Simulation summary

At the DFT-r2SCAN level, a (110) slab of L21 Pd₂MnSn (top layer Pd₂MnSn, then Pd₂MnSn) shows a moment within spheres of topmost atoms (Mn) of 4.37 μB.

According to DFT-r2SCAN, a dilute Mg solute in TiAl₃ [No. 139] (remark: it replaces Ti) has a heat of solution at saturation of 0.50 eV and a change of volume of 6.0 Å³ per solute atom.

At the DFT-r2SCAN level, a (111) slab of spinel Yb₂MgS₄ (top layer a half-occupied layer of Yb, then Mg) shows a work function of 4.92 eV.

At the DFT-r2SCAN level, a random alloy of Cr₀.₅Mn₀.₅B₄ [No. 58] shows a formation energy of -0.25 eV per atom.

At the DFT-r2SCAN level, the (11-1) surface of Cu2Ga2TeS3 [C2] (ending in Cu over 2 S and, on the other side, ending in CuGaTeS over Ga) shows a mean surface energy of 0.44 J/m² and a mean tensile surface stress averaged over directions of 0.4 N/m.

At the DFT-r2SCAN level, the (101) surface of SrPdGa3 [Cmcm] (ending in Ga over SrPdGa) shows an outer atoms move out from slab middle (Ga) of -0.05 Å.

According to DFT-HSE06, a (001) slab of MgCdSe₂ [No. 115] (top layer a half-occupied layer of Cd, then Se, from the bulk band edges) has an electron affinity of 3.87 eV.

According to DFT-HSE06, a Hf vacancy (VHf) in HfTiO₄ [No. 119] (remark: further charges may be stable; By its imaginary polar vibration the perfect crystal would distort at 0 K, and these numbers are for the undistorted form) has a transition level above valence band (+2/+1) of 0.94 eV, a transition level below conduction band (+2/+1) of 2.82 eV, a transition level above valence band (+1/-4) of 1.37 eV and a transition level below conduction band (+1/-4) of 2.40 eV.

At the r2SCAN+rVV10 level, a (101̄4) slab of SrCaSe₂ [No. 166] (top layer SrCaSe₂, then SrCaSe₂) shows an outer atoms move out from slab middle (Se) of 0.03 Å, an outer atoms move out from slab middle (Sr) of -0.01 Å and an outer atoms move out from slab middle (Ca) of -0.13 Å.

According to r2SCAN+rVV10, a (100) slab of PdSiS₃ [No. 12] (top layer S, then S and Pd) has an outer atoms move out from slab middle (S) of 0.01 Å.

At the DFT-r2SCAN level, a (110) slab of TmNi₄Au [No. 216] (top layer TmNi₂Au, then 2 Ni) shows a work function of 3.87 eV.

At the r2SCAN+rVV10 with HSE06 band edges level, Sb vacancy in Sb2Te3 [C2/m] (site 4i at 0.02 0 0.29) shows a transition level above valence band (+1/-1) of 0.18 eV, a transition level below conduction band (+1/-1) of 0.33 eV, a transition level above valence band (-1/-3) of 0.21 eV and a transition level below conduction band (-1/-3) of 0.31 eV.